Simulation summary

Compound & Symmetry & Theory & c$_v$ at 298 K [J/g·K] \\
\hline
ZnSnF4 & P-1 & DFT-r2SCAN & 0.514 \\